Computed values

Crystal  Symmetry  Case  Functional  Result
PtNiSi$_{2}$  Pmn2$_{1}$, no. 31  +2.25% uniaxial strain along [010], other dimensions held  PBE  average nearest-neighbor distance 2.378 Å; smallest first-neighbour distance of nickel 2.379 Å; d$_{max}$ from Ni to its first coordination shell 2.873 Å
ordered Ge$_{0.25}$Si$_{0.75}$O$_{2}$  Immm, no. 71  +1.5% biaxial strain in the (001) plane, other dimensions held  PBEsol  average nearest-neighbor distance 1.799 Å; smallest first-neighbour distance of germanium 1.883 Å; d$_{max}$ from Ge to its first coordination shell 1.887 Å